NaSn2 [Fd-3m] | PBE | lowest optical phonon at the zone centre (negative if imaginary) -36.56 cm⁻¹